First-principles data

With r²SCAN+rVV10//rev-vdW-DF2, we obtain for RhCl<sub>2</sub>(ads) → RhCl(ads) + Cl(ads) on Rh(111) at a Si precoverage of 15.9 nm⁻² (slab cell with a surface area of 1.01 nm²) (remark: the same calculation in rev-vdW-DF2 missed its lab check on clean surfaces' barriers; the slab's lower magnetic state isn't used) an E<sub>a</sub> of the reverse step, with the products adsorbed apart as the reference of 0.41 eV and a ΔE<sub>a</sub>,app (covered − clean), with gas-phase reference states of -0.67 eV.
With r²SCAN+rVV10, we obtain for one Fe adatom on free-standing graphene with a V2(H)4 divacancy, i.e. one H bonded to each of the 4 rim atoms (adatom at its adsorption site, supercell with 74 sheet atoms) an E<sub>vac</sub> − E<sub>F</sub> on the atom's side of 4.25 eV.